Computed values

- Li2SnS3 (C2/c): DFT-r2SCAN elastic constant (C11) 105 GPa, elastic constant (C12) 27.6 GPa, elastic constant (C13) 16.1 GPa, elastic constant (C22) 105 GPa, elastic constant (C23) 16.7 GPa, elastic constant (C33) 85.4 GPa
- RbSb₂S₄ (P-1): r2SCAN+rVV10 field gradient Vzz (Rb) -2.21 ×10²¹ V/m², field gradient's asymmetry (Rb) 0.54, quadrupole coupling size (Rb) 7.14 MHz, highest NQR line (Rb) 3.74 MHz
- FrCs₈ (I4/mmm): DFT-r2SCAN calculated band gap 0.00 eV
- Ca5Cr3O13 (P1): r2SCAN+U energy above hull 37 meV/atom, density 3.31 g/cm³
- Sb₄O₇ (P-1): DFT-r2SCAN electrons per atom (filled shells, Sb 5s) 1.4, band centre from the valence band top (filled shells, Sb 5s) -6.41 eV, electrons per atom (filled shells, Sb 5p) 1.4, band centre from the valence band top (filled shells, Sb 5p) -4.04 eV, electrons per atom (filled shells, O 2p) 5.0, band centre from the valence band top (filled shells, O 2p) -3.18 eV
- LiFeAs (lithium iron arsenide) (P4/nmm): DFT-r2SCAN elastic constant (C11) 108 GPa, elastic constant (C12) 19.3 GPa, elastic constant (C13) 27.3 GPa, elastic constant (C33) 95.2 GPa, elastic constant (C44) 28.1 GPa, elastic constant (C66) 49.3 GPa
- Ti₄CoC₂ (Cmcm): DFT-r2SCAN elastic constant (C11) 368 GPa, elastic constant (C12) 124 GPa, elastic constant (C13) 98.9 GPa, elastic constant (C22) 336 GPa, elastic constant (C23) 122 GPa, elastic constant (C33) 338 GPa
- Ca₄HfTa₃N₈ (R-3m): DFT-r2SCAN reflectance (450 nm) 24 %, reflectance (550 nm) 15 %, reflectance (633 nm) 16 %, reflectance (650 nm) 16 %
- CsAg₂Sb (R-3m): r2SCAN+rVV10 formation energy -0.19 eV per atom
- ZrAs₂O₇ (zirconium pyroarsenate) (C2/c): DFT-r2SCAN r2SCAN gap without the coupling 4.74 eV
- MgZnGa (C2/m): DFT-r2SCAN resistivity times mean free path along worst axis 13.1 ×10⁻¹⁶ Ω m²
- MgHfPt (P4/nmm): DFT-r2SCAN mean Bader basin volume (Mg) 6.3 Å³, mean Bader basin volume (Hf) 14.8 Å³, mean Bader basin volume (Pt) 35.4 Å³
- Cs₂CaYbAs₂ (P-4m2): r2SCAN+rVV10 nearest neighbours (Ca–As) 2.94 Å, nearest neighbours (Yb–As) 2.94 Å, nearest neighbours (Cs–As) 3.69 Å
- Y₂NiP (Amm2): DFT-r2SCAN magnetic moment 0.04 μB per atom
- Tl₂InI₅ (Cm): r2SCAN+rVV10 nearest neighbours (In–I) 2.74 Å, nearest neighbours (Tl–I) 3.38 Å
- SrMn₂Al₉ (P6/mmm): DFT-r2SCAN (remark: metallic, and in good metals electrons carry most of the heat) bulk over shear modulus 1.43, longitudinal sound speed 6.51 km/s, transverse sound speed 3.92 km/s, mean sound speed 4.33 km/s, Debye temperature 489 K, minimum lattice thermal conductivity 1.1 W/(m K)
- Mn₂NbAl (P4/mmm): DFT-r2SCAN absorption of a small sphere in water (400 to 700 nm) 12 μm²/μm³, absorption of a small sphere in water (700 to 1350 nm) 5.6 μm²/μm³
- C₂H₄N₄S (P2₁/c): r2SCAN+rVV10 electron mass (along b) 2.0 m_e, electron mass (normal to the ab plane) 2.9 m_e, electron mass (along a) 12 m_e
- Ti₃Pd₂ (P4/mmm): DFT-r2SCAN elastic constant (C11) 245 GPa, elastic constant (C12) 65.6 GPa, elastic constant (C13) 134 GPa, elastic constant (C33) 215 GPa, elastic constant (C44) 80.5 GPa, elastic constant (C66) 27.5 GPa
- Ta2S3 (P21/m): DFT-r2SCAN mean Bader charge (Ta) 1.61 e, mean Bader charge (S) -1.08 e
- TiCrB4 (Immm): DFT-r2SCAN site moments (Ti) -0.09 μB, site moments (Cr) 1.97 μB
- BiCdInCl₆ (P-31c): r2SCAN+rVV10 electrons per atom (filled shells, Bi 6s) 2.0, band centre from the valence band top (filled shells, Bi 6s) -9.89 eV, electrons per atom (filled shells, Bi 6p) 1.8, electrons per atom (filled shells, Cd 4d) 10, band centre from the valence band top (filled shells, Cd 4d) -7.91 eV, electrons per atom (filled shells, In 5s) 2.0
- Eu2I3Br (P3m1): r2SCAN+rVV10 electrons per atom (filled shells, Eu 5d) 1.2, electrons per atom (filled shells, Eu 4f) 7.0, band centre from the valence band top (filled shells, Eu 4f) -0.18 eV, electrons per atom (filled shells, I 5p) 5.3, band centre from the valence band top (filled shells, I 5p) -3.80 eV, electrons per atom (filled shells, Br 4p) 5.4
- Mg2NiGe (P63/mmc): DFT-r2SCAN states at the Fermi level per eV per atom of its element (Ni 3d) 0.45, states at the Fermi level per eV per atom of its element (Ge 4s) 0.025, states at the Fermi level per eV per atom of its element (Ge 4p) 0.49